First-principles data

According to r2SCAN+rVV10, Li2PbGeS4 [No. 121] has a density-of-states mass of the electrons of 2.49 mₑ, an electron mass in the lightest direction of 0.44 mₑ, an electron mass in the heaviest direction of 0.45 mₑ, an electrons' distance to the next band at their edge of 1.30 eV, a density-of-states mass of the holes of 2.90 mₑ and a hole mass in the lightest direction of 0.54 mₑ.
At the r2SCAN meta-GGA level, CaSnN2 [P63/mmc] shows a density-of-states mass of the electrons of 0.21 mₑ, an electron mass in the lightest direction of 0.21 mₑ, an electron mass in the heaviest direction of 0.22 mₑ, an electrons' distance to the next band at their edge of 1.74 eV, a density-of-states mass of the holes of 1.71 mₑ and a hole mass in the lightest direction of 0.26 mₑ.
At the r2SCAN meta-GGA level, Tl2MgS2 [P-3m1] shows a density-of-states mass of the electrons of 0.66 mₑ, an electron mass in the lightest direction of 0.40 mₑ, an electron mass in the heaviest direction of 0.45 mₑ, an electrons' distance to the next band at their edge of 1.74 eV, a density-of-states mass of the holes of 0.92 mₑ and a hole mass in the lightest direction of 0.18 mₑ.
At the r2SCAN meta-GGA level, Li6CaPb2O6 [No. 148] shows a density-of-states mass of the electrons of 4.59 mₑ, an electron mass in the lightest direction of 0.87 mₑ, an electron mass in the heaviest direction of 2.88 mₑ, an electrons' distance to the next band at their edge of 1.46 eV, a density-of-states mass of the holes of 14.61 mₑ and a hole mass in the lightest direction of 4.43 mₑ.
According to r2SCAN+D4, AgAuI2Cl2 [No. 15] has a density-of-states mass of the electrons of 1.87 mₑ, an electrons' least distance to the next band, among the states near their edge of 0.17 eV, an electron mass in the lightest direction of 0.78 mₑ, an electron mass in the heaviest direction of 4.55 mₑ, an electrons' distance to the next band at their edge of 0.43 eV and a density-of-states mass of the holes of 5.63 mₑ.
According to r2SCAN+rVV10, Lu2CI2 [No. 164] has a density-of-states mass of the electrons of 1.70 mₑ, an electron mass in the lightest direction of 0.32 mₑ, an electron mass in the heaviest direction of 3.26 mₑ, an electrons' distance to the next band at their edge of 3.44 eV, a density-of-states mass of the holes of 1.26 mₑ and a hole mass in the lightest direction of 0.45 mₑ.
At the r2SCAN meta-GGA level, Hg2GeO4 [No. 70] shows a density-of-states mass of the electrons of 0.46 mₑ, an electron mass in the lightest direction of 0.25 mₑ, an electron mass in the heaviest direction of 0.68 mₑ, an electrons' distance to the next band at their edge of 2.83 eV, a density-of-states mass of the holes of 10.09 mₑ and a hole mass in the lightest direction of 2.40 mₑ.
According to r2SCAN meta-GGA, NaAgY2S4 [No. 166] has a density-of-states mass of the electrons of 2.172 mₑ, an electron mass in the lightest direction of 0.671 mₑ, an electron mass in the heaviest direction of 2.069 mₑ, an electrons' distance to the next band at their edge of 0.31 eV, a density-of-states mass of the holes of 5.401 mₑ and a hole mass in the lightest direction of 1.22 mₑ.